Computed values

Crystal & Symmetry & System & Theory & Remark & Result \\
\hline
amorphous Al2O3 on amorphous InGaZnO4 & - & O atom (bonded to 1 Ga at 1.78 Å and 2 Zn at 1.95 to 1.96 Å; 4.0 Å from the defect's centre; 1.3 Å into the amorphous InGaZnO4 from the interface) at an O vacancy with added N (charge +2; spin moment 1 μB; 2.6 Å into the amorphous InGaZnO4 from the interface) in a stack & HSE06 ΔSCF & atoms' shifts narrowly missed their lab check; one small model of the interface; the mean of any spin-split line; includes a wider rearrangement of the stack; atoms move off their sites & O 1s CLS vs. the same atom with the defect absent 1.13 eV \\
the reaction Mo(NH2)(CO)* → Mo(CO)* + NH2* on Mo/N-terminated β-Mo2N(001) & - & - & r2SCAN+rVV10//rev-vdW-DF2 & the same calculation in rev-vdW-DF2 missed its lab check & forward barrier E_a,fwd, referenced to the adsorbed reactant 1.13 eV \\
F in place of one Si atom 2.7 Å below the Si-terminated hexagonal MoSi2(10-11) surface & - & off-site relaxation of F & rev-vdW-DF2 & - & vertical position of F above the clean surface's outermost atoms -1.71 angstrom; off-site displacement of F 1.36 angstrom; shortest F–Si distance 1.86 angstrom; shortest F–Mo distance 2.27 angstrom; Bader effective charge of F -0.89 e; largest atomic displacement in the host lattice 0.62 angstrom \\
Si & Fd-3m & Fe_Si at the perfect screw dislocation, Burgers vector 1/2⟨110⟩, line along ⟨110⟩, core structure: glide set, reconstructed with a double period, one defect per 15.4 Å of line & HSE06 on r2SCAN geometries & not checked against measurements & stable q (core site, E_F − E_V = E_g/2) 0.00 e; lowest-formation-energy charge state in the bulk crystal, E_F at midgap -1 e; (0/-1) transition level above the bulk valence band maximum for the defect at the dislocation core 0.80 eV; +1/0 charge-state transition energy in the bulk crystal, away from the dislocation, referenced to the bulk valence band edge 0.11 eV; 0/-1 charge-state transition energy in the bulk crystal, away from the dislocation, referenced to the bulk valence band edge 0.40 eV \\
conversion of adsorbed CH3CH(C)NCHC and adsorbed oxygen into adsorbed CH3C(C)NCHC and adsorbed OH on Ni(111) & - & - & RPBE//rev-vdW-DF2 & not checked against measurements & reaction energy with each species adsorbed separately -0.26 eV \\
freestanding anatase (I41/amd) TiO2 (001) slab with 6 cation layers & - & 2×2 cell, with 1 × (3 O replaced by 2 N) on each face per 57 Å² cell & r2SCAN on r2SCAN+rVV10 geometries & not checked against measurements & γ_surf (mean of both faces, relative to the crystal and free NH3 and H2O at 0 K) 2.45 J/m2; energy of the substituted film plus released H2O minus that of the bare film plus consumed NH3, per 3 O replaced by 2 N 4.530 eV; magnitude of the vacuum-level step across the film 0.00 eV \\
reaction of [MoO2(H3SiO4)(OH)(H2O)2] with H4SiO4 in water to give [MoO2(H3SiO4)2(H2O)2] and H2O & - & ligand, in any protonation state: silicate & r2SCAN-D4/SMD//B3LYP-D4 with 12 explicit outer waters & not checked against measurements, and ωB97M-V/SMD's mean absolute error on binding constants is 1.8 log units & decadic logarithm of K_eq at 25 °C -0.6 \\
W surface vacancy on bcc W(111) & - & bulk-terminated surface & RPBE + transition-state theory with r2SCAN vibrations & the same calculation in r2SCAN missed its lab check on pure metals' adatoms; this ideal face wouldn't be stable in equilibrium & decimal logarithm of the defect diffusivity in cm²/s at 300 °C -18.1; lg(δD_s) for surface mass transport (δD_s in cm³/s, 100 °C) -44.6; lg(δD_s) for surface mass transport (δD_s in cm³/s, 300 °C) -32.1; lg(δD_s) for surface mass transport (δD_s in cm³/s, 400 °C) -28.6 \\
InGaZnO4 in a low-density amorphous state at 4.75 g/cm³ & - & H atom (neighbours Ga at 1.63 Å (which has 3 O), Zn at 1.94 Å (3 O); nearest O at 2.74 and 2.92 Å) at an O vacancy holding one H (charge +1; as H on metal; the missing O was bonded to 1 Ga and 2 Zn; nearest metals Ga at 1.8 Å, Zn at 2.1 Å, Zn at 2.8 Å, In at 3.1 Å and Ga at 3.7 Å) & LAK on r2SCAN geometries & such values missed their lab check, which had only other elements; a learned potential made the glass & electric quadrupole coupling constant C_Q of the ²H nucleus 0.069 MHz; asymmetry parameter of the nuclear quadrupole interaction 0.14 \\
amorphous phase of In-Ga-Zn-O with 1:2:1 cation stoichiometry & - & In atom (bonded to 5 O at 2.06 to 2.25 Å), quenched structure 3, no defects & HSE06 on r2SCAN geometries & such values missed their lab check, which had only other elements; a learned potential made the glass & ¹¹⁵In quadrupolar coupling constant C_Q -318 MHz \\
the reaction PF3* → PF2* + F* on Al-terminated RuAl(100) & - & - & rev-vdW-DF2 & this method missed its lab check; the saddle has no imaginary mode on a rigid slab & saddle-point energy with respect to the gaseous reactant -1.80 eV \\
amorphous phase of In-Ga-Zn-O with 1:1:2 cation stoichiometry & - & In atom (bonded to 5 O; 3.16 Å from the defect) at interstitial H (charge -1; as H on metal; nearest metals Zn at 1.7 Å, In at 2.1 Å, Zn at 2.3 Å, Ga at 2.6 Å and In at 3.2 Å) & r²SCAN & such values missed their lab check, which had only other elements; a learned potential made the glass; usually not the lowest form at this charge & ¹¹⁵In quadrupolar coupling constant C_Q -167 MHz; asymmetry parameter of the nuclear quadrupole interaction 0.45 \\
alpha-Ti & - & Au_Ti center & PBEsol & this method missed its lab check & ΔE^f (hydrostatic, ΔV/V_0 = -1.5%) -14 meV; ΔE^f (hydrostatic, ΔV/V_0 = +1.5%) 15 meV; E_f(ε) − E_f(0) for biaxial strain ε = -2% in the (001) plane -62 meV; E_f(ε) − E_f(0) for biaxial strain ε = +2% in the (001) plane 67 meV; formation energy relative to the unstrained crystal at -1% strain under [100] uniaxial stress -11 meV; formation energy relative to the unstrained crystal at +1% strain under [100] uniaxial stress 9 meV \\
SiCl3SiCl2SiCl2 + Cl⁻ channel of DEA to gaseous Si3Cl8 & - & parent molecule: octachlorotrisilane & B2GP-PLYP-D3(BJ)//ωB97X-D3(BJ) & not checked against measurements & thermochemical threshold E_th(0 K) 0.98 eV \\
intermediate in the aqueous cleavage of the Si-H bond of Si(SiH3)(CH3)(OH)-H (a cluster model of silicon with carbon) by water & - & 3 further explicit waters, in pure water, associative path; at this point: adduct & ωB97M-V/SMD//B3LYP-D4 & - & Wiberg bond order (WBO) of the silicon–hydrogen bond to the leaving group 0.75; intrinsic atomic orbital partial charge on the central silicon atom 1.12 e; net atomic charge of the leaving H from IAO population analysis -0.30 e \\
gas-phase SbO2(OH) fragmentation yielding SbO2 and OH & - & - & B2GP-PLYP-D3(BJ)//ωB97X-D3(BJ) & not checked against measurements & BDE at 0 K 2.90 eV \\
3C-SiC (F-43m) with N on 3.7% of the C sites (1.8×10²¹ cm⁻³) & - & periodic array of neutral dopants, at the undoped r2SCAN lattice, no spin-orbit coupling & LAK on r2SCAN geometries & not checked against measurements & ratio of free-electron concentration to dopant concentration 1 \\
splitting of surface-bound Ru(CH3C(CH)C(CH2)CH3)(CO)3 into surface-bound Ru(CO)3 and CH3C(CH)C(CH2)CH3 on ruthenium(10-11) & - & - & RPBE//rev-vdW-DF2 & this method puts whole depositions too far uphill; a ligand is bound by another atom than usual & reaction energy with each species adsorbed separately -0.14 eV \\
gas-phase dissociative electron attachment e⁻ + PCl2(NEtMe) → PCl2 + NEtMe⁻ & - & - & r2SCAN-D4//ωB97X-D3(BJ) & not checked against measurements & thermochemical threshold E_th(0 K) 2.27 eV \\
vacancy on an O site in a stack of amorphous ZrO2 with TiN(001) electrodes on both sides & - & site in the amorphous ZrO2 film with 4 Zr bonds, 9.4 Å from the electrode's outermost plane at interface 2, 8.6×10¹³ cm⁻² & r²SCAN & one site in one model; includes a wider rearrangement of the stack; not checked against measurements & E_f at the electrode's E_F (O2 molecule reference) 5.84 eV; scavenging energy for moving this site's O to an interstitial site inside the electrode (negative = favourable) 7.46 eV; scavenging energy for moving this site's O into an existing N vacancy in the electrode (negative = favourable) 1.22 eV; ΔE(O: this site → nearer interface), negative if favorable 1.07 eV \\
amorphous phase of In-Ga-Zn-O with 5:1:6 cation stoichiometry & - & O vacancy holding one H (charge 0; as H on metal; the missing O was bonded to 2 In and 2 Zn; nearest metals In at 1.8 Å, In at 2.0 Å, In at 2.5 Å, Zn at 2.5 Å and Zn at 2.8 Å) & LAK on r2SCAN geometries & not checked against measurements; a learned potential made the glass; it may ionize in a larger cell; this form is never the stable one in HSE06 & standard deviation of the full EPR spectrum due to In, Ga and H hyperfine splittings 280.6 mT; overall ESR hyperfine broadening from In, Ga and H nuclei (standard deviation σ, single dominant nucleus excluded) 76.2 mT; participation ratio P of the spin distribution (~160-atom cell, whole cell = 1) 0.067 \\
F on O's site in amorphous In-Ga-Zn oxide (In:Ga:Zn = 4:2:3) & - & at an O site originally bonded to Ga at 1.82 Å, Zn at 1.97 Å, Zn at 2.02 Å, In at 2.26 Å & HSE06 & a learned potential made the glass; not checked against measurements; one site in one model & transition level (+1/-1) below E_c -0.91 eV \\
(Ga + Mo)-doped rutile TiO2 (8-f.u. cell, Ti sites substituted with 2 Ga and 1 Mo) & - & stress-free orthorhombic cell (Imm2), most stable ordering examined, axes of the rutile prototype with a ≤ b & PBEsol & not checked against measurements; the cell is polar, so this may be a frozen ferroelectric's response; undoped rutile TiO2 comes out much too soft; includes local shifts around the defects & ionic polarization calculated from formal charges 12.7 μC cm⁻² \\
O-doped Σ13 (510)[001] symmetric tilt grain boundary in bcc Mo & - & 1 solute atom per 0.76 nm² & PBEsol & only its sign in r2SCAN was checked against measurements & solute-induced change in the work of separation per solute atom in the Rice-Wang model, solute staying where cleavage leaves it (negative = embrittling) -1.12 eV \\